Within r2SCAN+rVV10, the reaction W-O + H2O → W-OH + H-O of one molecule with one W-O bond in amorphous WO3 (at one 1.94 Å bond picked as typical, with the attacked W bonded to 6 O, and the leaving O to 2 W at an angle of 121° to the bond, in the product) (remark: a learned potential made the glass; other bonds change too; its cells are open ones, with large voids) is found to have a Bader charge on the attacked W atom of 3.05 e, a q_Bader(leaving O) of -1.16 e, a net atomic charge of the molecule's O from Bader analysis of -1.12 e and a Bader effective charge of the H atom that undergoes transfer of 0.69 e.